We ran r2SCAN on Nb$_2$Ti [Cmcm, No. 63] and found that its longest distance from Ti to its first shell of neighbours is 3.342 Å.

We ran optB88-vdW on MoS$_2$ [C2/m, No. 12] and found that its calculated band gap is 0.0 eV.

We ran MVS on Au$_2$KPO$_4$ [I$\bar{4}$2m, No. 121] (remark: doubtful: so small a gap may close between the k-points) and found that its onset of strong absorption (10 per μm) is 3.351 eV, its reflectance at 589 nm is 12.86 %, its refractive index at 589 nm is 2.105, its extinction coefficient at 589 nm is 0.144, its refractive index at 193 nm is 1.968 and its extinction coefficient at 193 nm is 0.568.

We ran r2SCAN on Zr2HgSn [P4/mmm] and found that its formation energy is -0.3 eV/atom.